DFT results

We ran r²SCAN+rVV10 with HSE06 band edges on a Te(10-10) [P3_121]/Y2O3(110) [Ia-3] junction and found that its valence-band edge of Te above that of Y2O3 is 2.40 eV and its conduction-band edge of Te above that of Y2O3 is -2.87 eV.
We ran r²SCAN+rVV10 with HSE06 band edges on a CdSnP2(110) [I-42d]/GaAs(110) [F-43m] junction (remark: not checked against measurements) and found that its valence-band edge of CdSnP2 above that of GaAs is -0.35 eV and its conduction-band edge of CdSnP2 above that of GaAs is -0.46 eV.
When a PdS(110) [P4_2/m]/BN(0001) [P6_3/mmc] junction is calculated with r²SCAN+rVV10 with HSE06 band edges, the valence-band edge of PdS above that of BN is 0.00 eV and the conduction-band edge of PdS above that of BN is -4.63 eV.
We ran r²SCAN+rVV10 with HSE06 band edges on a FeF2(101) [P4_2/mnm]/SnS(100) [Pnma] junction and found that its valence-band edge of FeF2 above that of SnS is -1.16 eV and its conduction-band edge of FeF2 above that of SnS is 1.32 eV.
We ran r²SCAN+rVV10 with HSE06 band edges on R-3m KLaS2(10-14) on P-4m2 InGaAs2(100) [zincblende (110)] and found that its valence-band edge of KLaS2 above that of InGaAs2 is -1.88 eV and its conduction-band edge of KLaS2 above that of InGaAs2 is 1.01 eV.
When a LaYO3(001) [Pnma]/C(110) [Fd-3m] junction is calculated with r²SCAN+rVV10 with HSE06 band edges, the valence-band edge of LaYO3 above that of C is -2.04 eV and the conduction-band edge of LaYO3 above that of C is -0.99 eV.
When a CaGeN2(100) [I-42d]/Bi4Ge3O12(110) [I-43d] junction is calculated with r²SCAN+rVV10 with HSE06 band edges, the valence-band edge of CaGeN2 above that of Bi4Ge3O12 is 2.49 eV.
When an Ag2SiS3(001) [P2_1/c]/Zr3GeO8(101) [I-42m] junction is calculated with r²SCAN+rVV10 with HSE06 band edges, the valence-band edge of Ag2SiS3 above that of Zr3GeO8 is 2.02 eV and the conduction-band edge of Ag2SiS3 above that of Zr3GeO8 is -1.19 eV.
When C2/c Ta2O5(100) on P21/m ZrSe3(001) is calculated with r²SCAN+rVV10 with HSE06 band edges, the valence-band edge of Ta2O5 above that of ZrSe3 is -2.61 eV and the conduction-band edge of Ta2O5 above that of ZrSe3 is 1.13 eV.
We ran r²SCAN+rVV10 with dielectric-dependent hybrid r²SCAN band edges on F-43m InSb(100) on I-42d ZnSnSb2(100), fit 3 (remark: not checked against measurements) and found that its valence-band edge of InSb above that of ZnSnSb2 is -0.13 eV and its conduction-band edge of InSb above that of ZnSnSb2 is -0.39 eV.
When P4/nmm PrSF(001) on F-43m CdTe(100) is calculated with r²SCAN+rVV10 with HSE06 band edges (remark: 4f levels left out), the valence-band edge of PrSF above that of CdTe is -1.66 eV and the conduction-band edge of PrSF above that of CdTe is -0.88 eV.
When P6322 BaAl2O4(0001) on R-3 NiTiO3(0001) is calculated with r²SCAN+rVV10 with HSE06 band edges, the valence-band edge of BaAl2O4 above that of NiTiO3 is -0.32 eV and the conduction-band edge of BaAl2O4 above that of NiTiO3 is 1.15 eV.
When Pm-3m CsAu(110) on F-43m NdPdBi(110) is calculated with r²SCAN+rVV10 with HSE06 band edges (remark: 4f levels left out), the valence-band edge of CsAu above that of NdPdBi is -1.59 eV and the conduction-band edge of CsAu above that of NdPdBi is -0.74 eV.
When a HgCdTe2(112) [P-4m2] [zincblende (110)]/CdZnTe2(112) [P-4m2] [zincblende (110)] junction, fit 4 is calculated with HSE06 (remark: not checked against measurements), the valence-band edge of HgCdTe2 above that of CdZnTe2 is 0.15 eV and the conduction-band edge of HgCdTe2 above that of CdZnTe2 is -0.93 eV.
When F-43m ZnSe(111)A on R3m InSe(0001) is calculated with r²SCAN+rVV10 with HSE06 band edges, the valence-band edge of ZnSe above that of InSe is 0.65 eV and the conduction-band edge of ZnSe above that of InSe is 1.87 eV.
When R-3m B6P(0001) on P63/mmc MoTe2(0001) is calculated with r²SCAN+rVV10 with HSE06 band edges, the valence-band edge of B6P above that of MoTe2 is -1.79 eV and the conduction-band edge of B6P above that of MoTe2 is 0.20 eV.
We ran r²SCAN+rVV10 with HSE06 band edges on a SiC(111)B [F-43m]/MoS2(0001) [R3m] junction and found that its valence-band edge of SiC above that of MoS2 is -0.25 eV and its conduction-band edge of SiC above that of MoS2 is 0.56 eV.
When a WSe2(0001) [P6_3/mmc]/ZnO(0001)A [P6_3mc] junction is calculated with r²SCAN+rVV10 with HSE06 band edges, the valence-band edge of WSe2 above that of ZnO is 0.46 eV and the conduction-band edge of WSe2 above that of ZnO is -0.65 eV.
When Fd-3m CoCr2O4(100) on Cmcm SnSe(010) is calculated with r²SCAN+rVV10 with HSE06 band edges, the valence-band edge of CoCr2O4 above that of SnSe is -2.14 eV and the conduction-band edge of CoCr2O4 above that of SnSe is 1.22 eV.
We ran r²SCAN+rVV10 with HSE06 band edges on a SnO2(100) [P4_2/mnm]/InGaP2(100) [P-4m2] [zincblende (110)] junction and found that its valence-band edge of SnO2 above that of InGaP2 is -3.02 eV and its conduction-band edge of SnO2 above that of InGaP2 is -1.95 eV.
When a BeSe(110) [F-43m]/CuAlS2(110) [I-42d] junction, fit 2 is calculated with r²SCAN+rVV10 with HSE06 band edges (remark: this method missed its lab check), the valence-band edge of BeSe above that of CuAlS2 is -0.21 eV and the conduction-band edge of BeSe above that of CuAlS2 is -0.01 eV.
We ran HSE06 on a CuInS2(101) [I-42d]/AgGaS2(101) [I-42d] junction (remark: not checked against measurements) and found that its valence-band edge of CuInS2 above that of AgGaS2 is 0.61 eV and its conduction-band edge of CuInS2 above that of AgGaS2 is -0.48 eV.
When Pa-3 RuS2(100) on Fm-3m CaS(100) is calculated with r²SCAN+rVV10 with HSE06 band edges, the valence-band edge of RuS2 above that of CaS is 0.65 eV and the conduction-band edge of RuS2 above that of CaS is -1.00 eV.
When a Ge(100) [Fd-3m]/KLaTe2(01-12) [R-3m] junction is calculated with r²SCAN+rVV10 with HSE06 band edges, the valence-band edge of Ge above that of KLaTe2 is 1.46 eV and the conduction-band edge of Ge above that of KLaTe2 is 0.17 eV.